Relaxed structures from a DFT study of Si on Hf's site near the interface of HfO2/SiO2 on Si(001)

They can include metastable forms and reference structures, such as a clean host or a free molecule. Learned potentials proposed many of the starting structures, and made any amorphous part.

A periodic cell (H8Hf65O260Si245), relaxed in HSE06:
578
Lattice="10.8885 10.8885 0 -10.8885 10.8885 0 1.0762 -0.3654 37.9438" pbc="T T T"
O 2.888 13.608 0.147
O -2.533 8.106 0.216
O -7.958 13.632 0.209
O -2.515 19.005 0.202
Si -1.403 9.271 0.27
Si 4.095 14.698 0.26
Si -6.8 14.773 0.339
Si -1.365 20.149 0.251
Si 2.034 7.062 0.383
Si -6.757 9.372 0.427
Si 4.141 9.389 0.433
Si 1.633 12.607 0.415
Si 2.037 17.919 0.387
Si 1.667 1.751 0.467
Si -3.664 6.978 0.503
Si 7.562 12.631 0.501
Si -3.639 17.871 0.488
Si -1.669 3.548 0.611
Si -3.347 12.689 0.588
Si -1.673 14.46 0.625
Si 0.269 8.151 1.549
Si -8.014 10.936 1.633
Si 2.859 10.936 1.626
Si 5.73 13.62 1.618
Si 0.286 19.029 1.553
Si 3.048 5.478 1.742
Si 5.675 8.192 1.744
Si -2.382 10.903 1.724
Si 8.53 10.892 1.701
Si -5.171 13.674 1.685
Si 3.084 16.322 1.698
Si -2.55 5.368 1.78
Si -5.226 8.193 1.758
Si -2.544 16.276 1.798
Si 0.138 2.764 1.878
Si 0.139 13.64 1.853
Si -1.08 6.784 2.985
Si -9.325 9.53 3.001
Si 1.553 9.532 3.001
Si 7.074 9.569 3.039
Si -6.579 12.265 2.988
Si 4.312 12.257 2.968
Si -1.068 17.68 2.995
Si -3.933 4.08 3.13
Si 1.585 4.168 3.085
Si -6.517 6.786 3.12
Si 4.375 6.812 3.133
Si -3.83 9.571 3.055
Si 1.604 15.037 3.055
Si -1.075 1.284 3.191
Si -1.074 12.178 3.192
Si -3.922 15.003 3.169
Si -2.514 2.699 4.428
Si 0.231 5.493 4.445
Si -7.948 8.178 4.38
Si -2.459 8.155 4.363
Si 2.938 8.194 4.388
Si -5.23 10.914 4.393
Si 5.663 10.907 4.377
Si -7.934 13.625 4.378
Si -2.505 13.596 4.438
Si 2.965 13.618 4.367
Si 0.25 16.368 4.427
Si -2.453 19.048 4.367
Si -5.215 5.444 4.516
Si -10.605 10.827 4.493
Si 0.282 10.831 4.495
Si -5.219 16.357 4.536
Si -1.137 4.086 5.766
Si 4.276 4.08 5.798
Si -3.81 6.82 5.788
Si 1.59 6.847 5.777
Si -6.58 9.535 5.755
Si -1.131 9.49 5.788
Si 4.312 9.544 5.757
Si 7.006 12.248 5.773
Si -9.26 12.256 5.781
Si -3.879 12.253 5.778
Si 1.635 12.256 5.778
Si -1.123 14.978 5.767
Si 4.278 14.962 5.793
Si -3.806 17.724 5.8
Si 1.593 17.727 5.772
Si -1.127 20.38 5.791
Si 0.232 2.722 7.123
Si 2.929 5.469 7.128
Si -5.207 8.178 7.124
Si 5.682 8.188 7.132
Si -2.504 10.88 7.106
Si 8.384 10.88 7.105
Si -5.231 13.615 7.133
Si 0.24 13.611 7.123
Si 5.658 13.611 7.133
Si 2.933 16.353 7.125
Si -2.478 5.441 7.157
Si 0.226 8.156 7.161
Si -7.918 10.899 7.151
Si 2.974 10.903 7.155
Si -2.472 16.333 7.154
Si 0.228 19.039 7.157
Si -1.155 1.358 8.466
Si -3.873 4.077 8.49
Si 1.577 4.111 8.479
Si -6.577 6.804 8.48
Si -1.129 6.802 8.527
Si 4.311 6.807 8.482
Si -9.301 9.525 8.489
Si -3.845 9.54 8.487
Si 1.589 9.528 8.491
Si 7.045 9.545 8.493
Si -1.152 12.246 8.464
Si -6.558 12.263 8.512
Si 4.332 12.265 8.517
Si -3.871 14.969 8.487
Si 1.58 15 8.48
Si -1.127 17.692 8.528
Si 2.966 2.779 9.826
Si -7.924 8.175 9.847
Si 2.965 8.176 9.85
Si 0.184 10.865 9.82
Si 11.071 10.863 9.819
Si -2.527 13.59 9.841
Si 8.362 13.59 9.845
Si 2.967 13.669 9.829
Si -5.228 5.44 9.851
Si 0.224 5.436 9.874
Si 5.662 5.442 9.851
Si -2.509 8.172 9.866
Si 8.38 8.173 9.868
Si -5.182 10.905 9.855
Si 5.708 10.907 9.86
Si 0.224 16.324 9.874
Si 1.573 1.375 11.062
Si 1.573 12.266 11.062
Si -1.191 4.08 11.183
Si -3.892 6.815 11.205
Si 1.596 6.815 11.206
Si 6.997 6.815 11.207
Si -6.525 9.531 11.185
Si 4.366 9.531 11.188
Si -1.195 14.971 11.181
Si 1.595 17.705 11.205
Si 4.325 4.101 11.259
Si -1.173 9.534 11.251
Si 9.716 9.534 11.254
Si -3.853 12.242 11.272
Si 7.037 12.243 11.277
Si 4.325 14.991 11.261
Si 0.184 2.649 12.421
Si -7.913 10.969 12.393
Si 2.977 10.971 12.39
Si 0.177 13.539 12.416
Si -2.543 5.46 12.554
Si 2.972 5.511 12.596
Si -5.204 8.176 12.618
Si 0.226 8.165 12.563
Si 5.688 8.176 12.622
Si -5.206 13.612 12.645
Si 5.682 13.613 12.645
Si -2.544 16.349 12.558
Si 2.97 16.401 12.595
Si 0.226 19.055 12.566
Si -2.554 10.844 12.681
Si 8.337 10.843 12.685
Si 1.536 4.04 13.699
Si -9.217 9.599 13.73
Si 1.672 9.6 13.724
Si 1.529 14.93 13.69
Si -1.158 6.812 13.915
Si -6.607 12.201 13.921
Si -1.104 12.21 13.908
Si 4.281 12.203 13.921
Si 9.789 12.208 13.91
Si -1.157 17.703 13.918
Si -6.637 6.924 14.036
Si 4.255 6.921 14.038
Si -3.876 15.013 14.005
Si 7.015 15.013 14
Si -3.886 9.476 14.133
Si 7.005 9.476 14.138
Si 2.612 13.403 15.05
Si 0.558 0.177 15.145
Si 2.618 2.511 15.061
Si 0.043 5.175 15.053
Si 0.557 11.066 15.136
Si 0.043 16.064 15.052
Si -2.167 2.967 15.162
Si -7.612 8.777 15.213
Si 3.278 8.778 15.205
Si -5.789 10.399 15.22
Si 5.099 10.4 15.219
Si -2.167 13.857 15.165
Si -5.038 5.762 15.293
Si 5.852 5.763 15.305
Si -2.656 7.84 15.444
Si 8.236 7.842 15.452
O 1.562 1.383 15.585
O -1.05 4.077 15.649
O 1.56 12.272 15.58
O -1.05 14.967 15.649
O -3.832 6.759 15.753
O 7.061 6.759 15.759
H 0.822 5.799 16.143
H 0.824 16.684 16.144
O 3.026 3.309 16.416
O 3.011 14.221 16.394
O 0.304 10.24 16.532
O -2.737 13.094 16.492
O 8.148 13.087 16.484
O 0.312 21.136 16.547
H -5.502 10.823 16.62
H 5.381 10.823 16.62
O 5.116 5.394 16.711
O 2.492 8.664 16.674
O 5.109 16.274 16.693
O 2.491 19.551 16.682
O -1.99 8.107 16.93
O -1.986 18.996 16.938
Si 1.274 9.363 17.51
Si 1.281 20.258 17.526
Si 2.546 14.282 17.939
O -4.455 14.412 17.903
O 6.432 14.411 17.892
Si 2.548 3.389 17.958
O -0.885 5.927 17.974
Si -3.052 13.61 17.991
Si 7.828 13.599 17.982
O -0.871 16.826 17.992
O 1.031 3.999 18.069
Si 5.286 4.638 18.118
O 1.033 14.893 18.078
Si 5.282 15.523 18.101
Si -1.115 7.517 18.171
O 0.328 8.244 18.192
Si -1.114 18.415 18.187
O 0.326 19.15 18.214
O -1.708 3.486 18.469
O -1.703 14.391 18.474
O 2.604 1.922 18.606
O 3.792 4.218 18.62
Si -0.43 4.506 18.626
O 2.612 12.801 18.553
O 3.791 15.1 18.608
Si -0.423 15.403 18.642
O -8.937 10.274 18.688
O 1.928 10.272 18.676
O -3.424 12.383 18.945
O 7.444 12.37 18.931
O -4.983 5.56 19.273
O 5.916 5.554 19.297
Si -8.873 11.65 19.543
Si 2.01 11.661 19.505
O -1.886 7.772 19.604
O -1.898 18.659 19.616
O 0.501 1.224 19.922
O 0.506 12.16 19.886
O -4.263 10.096 19.967
O 6.605 10.073 19.956
O -0.232 4.741 20.2
Si 7.464 11.436 20.234
Si -3.396 11.453 20.249
O -0.223 15.63 20.218
O 9.05 11.142 20.476
O -1.811 11.16 20.491
Si -4.575 5.197 20.797
Si -4.547 16.068 20.816
O -8.015 11.486 20.894
O 2.876 11.495 20.85
Si -0.575 1.027 21.082
O -3.137 4.544 21.096
Si -0.538 11.938 21.073
O -3.11 15.411 21.105
Si -1.73 8.004 21.203
Si -1.746 18.886 21.218
Hf -4.947 8.817 21.279
Hf 5.939 8.784 21.273
O -5.658 15.048 21.445
O 5.198 15.069 21.427
O -4.579 6.679 21.476
O 6.327 6.654 21.511
O -0.579 8.965 21.616
O -3.887 12.132 21.62
O 6.971 12.121 21.601
O -0.586 19.835 21.628
O 3.196 5.758 21.677
O 3.181 16.672 21.653
Hf -1.237 4.468 21.809
Hf -1.218 15.377 21.835
O -0.911 2.425 21.899
O 4.096 8.223 21.897
O -6.797 8.254 21.865
O -0.886 13.323 21.917
O -1.622 6.591 22.047
O -3.087 8.567 22.01
O 7.791 8.569 22.026
O -1.646 17.472 22.061
O 1.499 18.617 22.149
O 2.8 3.165 22.189
Si 3.849 4.379 22.212
O 1.499 7.7 22.166
O 2.756 14.064 22.155
Si 3.802 15.274 22.18
O 0.131 11.19 22.349
Si 2.958 7.183 22.384
O 10.922 11.161 22.387
Si 2.958 18.1 22.355
O 5.377 10.235 22.552
O -5.523 10.282 22.559
Hf -7.81 11.946 22.808
Hf 3.032 11.951 22.763
O 0.333 4.839 23.12
Hf 0.646 9.243 23.137
Hf 0.641 20.13 23.147
O 0.325 15.749 23.176
Hf -3.367 6.666 23.293
Hf 7.521 6.659 23.344
O -8.355 9.972 23.281
O 2.535 9.971 23.257
Hf 6.493 11.738 23.49
Hf -4.365 11.768 23.511
O 4.796 12.823 23.527
O -6.042 12.86 23.578
O 1.499 1.837 23.713
O 1.513 12.752 23.744
O -4.503 5.054 23.782
O 3.763 15.501 23.838
O -4.477 15.922 23.829
O 3.791 4.61 23.864
O -2.107 4.888 23.911
Hf -0.536 1.523 23.99
O -5.066 7.643 24.008
Hf -0.51 12.445 23.978
O -2.538 12.893 23.994
O 8.33 12.868 23.974
O -2.085 15.793 23.987
O 3.296 18.11 24.026
Hf 1.778 3.851 24.132
O 3.294 7.203 24.054
O 5.828 7.624 24.059
Hf -6.499 9.207 24.096
Hf 4.367 9.19 24.098
Hf 1.767 14.758 24.192
Hf -0.518 6.06 24.692
O 0.527 7.84 24.671
O -0.296 10.613 24.739
O 0.522 18.726 24.666
O -2.223 7.461 24.761
O 10.62 10.616 24.827
Hf -0.519 16.945 24.788
O -2.201 18.352 24.805
O -4.762 10.194 24.885
O 6.077 10.186 24.883
Hf 7.382 14.521 24.92
Hf 4.991 5.938 25.022
O -7.294 11.307 25.044
Hf -3.447 14.523 25.012
Hf 4.964 16.843 24.966
O 3.599 11.251 25.053
O 0.039 3.103 25.215
O 0.038 13.986 25.281
O 1.31 5.478 25.436
O -4.366 12.597 25.523
O 6.47 12.606 25.465
O 1.327 16.401 25.479
Hf -6.396 13.106 25.714
Hf 4.441 13.104 25.662
O 2.642 3.047 25.895
O 2.631 13.924 25.91
O -5.353 14.923 25.941
O 5.494 14.936 25.893
Hf 2.102 7.286 26.049
O -7.242 8.818 25.978
O 3.647 8.778 26.012
Hf 2.107 18.252 26.01
O -4.275 6.346 26.306
O 6.656 6.288 26.335
O 8.439 9.916 26.402
O 3.693 6.005 26.546
O -2.352 9.783 26.492
O 3.7 16.959 26.505
O -1.132 6.032 26.575
Hf -4.145 10.67 26.744
Hf 6.649 10.665 26.743
O -1.069 17.018 26.719
O -2.981 3.868 26.787
Hf -2.648 7.625 26.763
Hf 8.245 7.688 26.79
Hf -0.428 10.406 26.797
O 1.242 9.111 26.886
Hf 10.379 10.359 26.864
Hf -7.935 10.514 26.9
Hf 2.945 10.477 26.887
O 1.38 11.662 26.857
O -2.937 14.679 26.896
O 1.25 20.089 26.851
O -1.034 12.329 27.031
O 9.875 12.355 27.013
O 1.382 0.822 27.083
Hf 0.875 2.744 27.067
Hf 0.878 13.602 27.18
O -6.202 11.756 27.302
O 4.595 11.828 27.313
O 6.468 8.812 27.556
O -4.445 8.869 27.575
O -0.953 19.293 27.794
Hf -4.467 5.027 27.875
Hf -4.431 15.824 27.91
O -0.95 7.986 27.972
O 1.807 6.786 28.069
O 7.131 12.133 28.057
Hf 8.73 13.485 28.148
O 1.882 17.847 28.057
O -0.557 3.907 28.162
O -3.718 12.028 28.213
O -0.578 14.785 28.215
O 2.163 14.728 28.328
Hf -2.114 13.366 28.358
O -6.036 14.544 28.449
O 2.107 3.575 28.479
Hf 3.307 5.275 28.52
O -2.871 6.192 28.509
O 4.836 14.634 28.46
Hf 3.312 16.411 28.496
O -2.892 17.166 28.538
Hf -0.923 5.902 28.668
O -5.73 6.452 28.83
O -8.049 9.634 28.761
Hf -1.003 16.685 28.779
O 5.143 6.351 28.866
O 2.739 9.703 28.863
O -0.299 10.338 28.872
Hf 0.805 8.52 28.975
Hf 0.859 19.493 28.954
O 10.487 10.466 29.142
Hf 5.525 12.834 29.15
Hf -5.431 12.652 29.25
O 7.25 14.463 29.326
Hf 5.747 8.285 29.387
Hf -5.229 8.444 29.422
O 0.898 12.779 29.351
O -3.577 14.462 29.396
O 5.372 10.482 29.563
O -5.596 10.511 29.736
O -7.322 12.303 29.727
O 3.695 12.419 29.875
O 0.644 1.739 30.005
O 9.013 12.657 30.009
O 0.039 17.951 29.984
O 0.087 6.974 30.101
O -1.658 12.782 30.241
Hf 2.325 13.892 30.201
Si 10.291 11.642 30.285
Hf 2.258 2.78 30.434
O 2.859 5.034 30.406
O 7.374 8.248 30.354
O -3.609 8.254 30.397
O 2.837 16.046 30.38
Hf 3.609 10.376 30.487
Hf -7.553 10.273 30.597
Hf -0.019 11.393 30.576
O -1.283 4.528 30.814
O -1.309 15.555 30.767
O 1.402 20.082 30.843
O -6.553 8.461 30.945
O 4.435 8.514 30.906
O 0.882 9.378 30.874
O -5.058 13.405 31.242
O 5.862 13.383 31.192
Hf 7.892 14.235 31.284
Hf -2.972 14.175 31.362
O 1.916 11.768 31.582
O 1.086 14.577 31.701
O 9.958 11.097 31.814
O -8.505 11.786 31.775
O 1.119 3.713 31.895
Si -3.209 8.462 31.943
Si 7.807 8.465 31.893
O -3.802 4.982 32.042
O 3.551 14.307 32.021
Si -0.27 15.411 31.989
O 3.568 3.377 32.14
Si -0.284 4.495 32.082
Hf 0.24 7.894 32.141
O -3.78 15.866 32.065
Hf 0.41 18.81 32.111
O -1.595 18.855 32.106
O -1.746 7.904 32.177
O 7.596 10.031 32.246
O 2.405 7.232 32.25
O -3.446 10.004 32.335
O -1.035 11.028 32.266
O 2.465 18.108 32.389
Hf 2.548 5.2 32.476
O 7.968 12.693 32.497
Si 4.845 13.481 32.468
Hf 2.575 16.097 32.487
O 0.408 16.76 32.542
O 0.338 5.877 32.616
O -3.069 12.665 32.63
Si -5.957 13.557 32.616
O 3.185 9.862 32.661
Si 8.57 11.233 32.73
O -4.376 7.618 32.809
O 6.645 7.653 32.762
O 4.245 12.008 32.81
O 4.807 6.048 32.95
O -7.415 9.874 32.907
Si -2.498 11.194 32.928
Hf -6.73 7.965 33.036
Hf 4.037 7.989 32.964
Si 2.727 11.382 32.956
O 4.782 16.813 32.989
Si -4.468 5.954 33.116
Si 6.458 6.013 33.091
O -1.057 14.539 33.126
O -1.068 3.662 33.23
Si -7.825 11.413 33.185
O -6.352 12.111 33.228
O 5.488 14.147 33.805
O 0.285 8.747 33.931
O -5.373 14.377 33.91
O 0.336 19.668 33.897
O 1.937 11.687 34.292
O 2.103 0.82 34.42
O 2.466 5.269 34.431
O 8.575 11.092 34.369
O 2.465 16.074 34.444
O -3.615 5.812 34.494
O -2.629 11.02 34.549
O -3.614 16.759 34.495
O 3.423 7.683 34.83
Si -0.82 14.362 34.775
Si -0.813 3.496 34.853
O 3.528 18.464 34.886
O 0.706 13.799 35.109
O 0.706 2.918 35.165
O -1.564 18.382 35.224
O -1.617 7.49 35.258
O 3.585 13.337 35.317
O -1.998 13.417 35.297
Si 5.214 13.596 35.333
O -1.178 15.832 35.333
Si -0.075 19.065 35.332
O 3.555 2.671 35.424
O -1.181 4.958 35.431
Si -0.127 8.173 35.371
O 6.344 12.394 35.404
Si 2.023 12.833 35.445
O 8.871 13.459 35.364
Si -5.706 13.802 35.423
Si 2.058 2.013 35.516
Si -2.365 6.08 35.513
Si 2.461 6.513 35.454
Si 7.972 12.122 35.484
Si -2.335 16.981 35.477
Si 2.496 17.336 35.454
Si -3.026 12.192 35.584
O -4.615 12.585 35.561
O 0.957 7.037 35.739
O 1.001 17.915 35.672
O -0.082 9.245 36.621
O 5.531 14.578 36.595
O -0.027 20.114 36.602
O -5.39 14.769 36.7
O 2.881 5.933 36.913
O 1.922 12.133 36.901
O 2.856 16.766 36.933
O 1.949 1.3 36.966
O -3.05 6.049 36.984
O 8.254 11.592 36.982
O -2.98 16.926 36.964
O -2.699 11.697 37.077
H -5.037 9.577 37.157
H 5.86 9.602 37.166
H -0.115 14.512 37.239
H -0.069 3.628 37.252
O -6.762 7.871 37.906
O 4.133 7.895 37.907
